First-principles data

When a near-interface interstitial H atom in the pseudomorphic Al0.25Ga0.75As-on-GaAs(001) stack (2.8 Å into the Al0.25Ga0.75As from interface 1, bonded to 1 As + 1 Ga at charge +1, bonded to 1 Al at charge -1) is calculated with HISS (remark: one site in one model; a metastable level in HSE06; the same calculation in HSE06 missed its lab check), the energy of the 0/-1 transition level relative to the valence-band edge of GaAs is 0.36 eV. When interstitial H near the interface of Al2O3 on As-terminated GaAs(001) (2.4 Å into the GaAs from interface 2, the lower As-terminated (001) face of GaAs against Al2O3, bonded to 1 As at charge +1, bonded to 1 Ga at charge -1) is calculated with HISS (remark: one site in one model; one charge is only metastable; its depth differs with its charge; the same calculation in HSE06 missed its lab check), the energy of the +1/0 transition level relative to the valence-band edge of GaAs is 2.52 eV.